r2SCAN+rVV10 run on BaAu2SnS4 (space group I222) finished: maximum directional lattice thermal conductivity at 300 K from the Boltzmann transport equation with r2SCAN = 1.69 W/mK
DFT-r2SCAN run on trigonal CaZn7O8 (space group P3m1, No. 156) finished: maximum directional lattice thermal conductivity at 300 K from the Boltzmann transport equation with r2SCAN = 13.91 W/mK
DFT-r2SCAN run on zircon-type HfSiO4 finished: maximum directional lattice thermal conductivity at 300 K from the Boltzmann transport equation with r2SCAN = 22.25 W/mK, κL(isotopically pure)/κL(natural) − 1 (r2SCAN, 300 K) = 0.68 %
r2SCAN+rVV10 run on YCuTe2 (space group P2/m) finished: maximum directional lattice thermal conductivity at 300 K from the Boltzmann transport equation with r2SCAN = 3.00 W/mK
DFT-r2SCAN run on triclinic Li7NbO6 (space group P1, No. 1), temperature: 300 finished: maximum directional lattice thermal conductivity at 300 K from the Boltzmann transport equation with r2SCAN = 3.34 W/mK, isotope-pure κph at T = 300 K, averaged over directions (BTE, r2SCAN) = 2.97 W/mK, proportion of heat-carrying phonon scattering due to four-phonon interactions in an r2SCAN BTE calculation at 300 K = 23.8 %, phonon mean-free-path at a normalised accumulated thermal conductivity of 0.5 at 300 K (Peierls–Boltzmann equation, r²SCAN) = 16.1 nm, BTE-calculated LTC along the a axis at 300 K using r2SCAN = 3.09 W/mK, b-axis κl at T = 300 K obtained by solving the BTE with the r²SCAN functional = 2.94 W/mK
DFT-r2SCAN run on orthorhombic Ba2WO5 (space group Pnma, No. 62) finished: maximum directional lattice thermal conductivity at 300 K from the Boltzmann transport equation with r2SCAN = 2.27 W/mK
r2SCAN+rVV10 run on tetragonal CdIn2SiAs4 (space group I-42m, No. 121) finished: maximum directional lattice thermal conductivity at 300 K from the Boltzmann transport equation with r2SCAN = 8.98 W/mK
r2SCAN+rVV10 run on tetragonal ordered MgGe0.5Si0.5As2 (space group I-4, No. 82) finished: maximum directional lattice thermal conductivity at 300 K from the Boltzmann transport equation with r2SCAN = 16.49 W/mK, gain in phonon thermal conductivity at 300 K on removing isotope scattering (r2SCAN with a dispersion correction) = 1.66 %
DFT-r2SCAN run on rhombohedral In3AsS3 (space group R3m, No. 160), temperature: 300 finished: maximum directional lattice thermal conductivity at 300 K from the Boltzmann transport equation with r2SCAN = 8.94 W/mK, isotope-pure κph at T = 300 K, averaged over directions (BTE, r2SCAN) = 8.27 W/mK, proportion of heat-carrying phonon scattering due to four-phonon interactions in an r2SCAN BTE calculation at 300 K = 10.4 %, phonon mean-free-path at a normalised accumulated thermal conductivity of 0.5 at 300 K (Peierls–Boltzmann equation, r²SCAN) = 100.0 nm, BTE-calculated LTC along the a axis at 300 K using r2SCAN = 7.91 W/mK, b-axis κl at T = 300 K obtained by solving the BTE with the r²SCAN functional = 7.91 W/mK
DFT-r2SCAN run on cubic RaB6 (space group Pm-3m, No. 221) finished: maximum directional lattice thermal conductivity at 300 K from the Boltzmann transport equation with r2SCAN = 46.64 W/mK, κL(isotopically pure)/κL(natural) − 1 (r2SCAN, 300 K) = 11.1 %
DFT-r2SCAN run on monoclinic SrAlTaO5 (space group C2/c, No. 15) finished: maximum directional lattice thermal conductivity at 300 K from the Boltzmann transport equation with r2SCAN = 5.92 W/mK
DFT-r2SCAN run on rock-salt CaTe, temperature: 300 finished: maximum directional lattice thermal conductivity at 300 K from the Boltzmann transport equation with r2SCAN = 10.03 W/mK, isotope-pure κph at T = 300 K, averaged over directions (BTE, r2SCAN) = 10.43 W/mK, proportion of heat-carrying phonon scattering due to four-phonon interactions in an r2SCAN BTE calculation at 300 K = 13.2 %, phonon mean-free-path at a normalised accumulated thermal conductivity of 0.5 at 300 K (Peierls–Boltzmann equation, r²SCAN) = 49.1 nm, BTE-calculated LTC along the a axis at 300 K using r2SCAN = 10.03 W/mK, b-axis κl at T = 300 K obtained by solving the BTE with the r²SCAN functional = 10.03 W/mK
r2SCAN+rVV10 run on tetragonal Si2BP (space group I-42d, No. 122) finished: maximum directional lattice thermal conductivity at 300 K from the Boltzmann transport equation with r2SCAN = 165.25 W/mK
DFT-r2SCAN run on LaSnBO5 (space group P31) finished: maximum directional lattice thermal conductivity at 300 K from the Boltzmann transport equation with r2SCAN = 2.46 W/mK
DFT-r2SCAN run on orthorhombic HgCd2Te3 (space group Cmc21, No. 36), temperature: 300 finished: maximum directional lattice thermal conductivity at 300 K from the Boltzmann transport equation with r2SCAN = 1.11 W/mK, isotope-pure κph at T = 300 K, averaged over directions (BTE, r2SCAN) = 0.98 W/mK, proportion of heat-carrying phonon scattering due to four-phonon interactions in an r2SCAN BTE calculation at 300 K = 32.8 %, phonon mean-free-path at a normalised accumulated thermal conductivity of 0.5 at 300 K (Peierls–Boltzmann equation, r²SCAN) = 56.0 nm, BTE-calculated LTC along the a axis at 300 K using r2SCAN = 0.93 W/mK, b-axis κl at T = 300 K obtained by solving the BTE with the r²SCAN functional = 0.89 W/mK
DFT-r2SCAN run on monoclinic Ba3P14 (space group P21/c, No. 14) finished: maximum directional lattice thermal conductivity at 300 K from the Boltzmann transport equation with r2SCAN = 0.85 W/mK